| Compound | Case | Functional | Remark | O 1s binding energy (referenced to the Fermi level, calibrated to one measured line) [eV] |
|---|---|---|---|---|
| adsorbate-free Ru(0001) | O atom (bonded to H and C, and to Ru of the surface) of intact adsorbed tBuOH, adsorbate coverage of 0.99 per nm² | r2SCAN ΔSCF on r2SCAN+rVV10 geometries | its lab check passed, but had no case like this | 532.75 |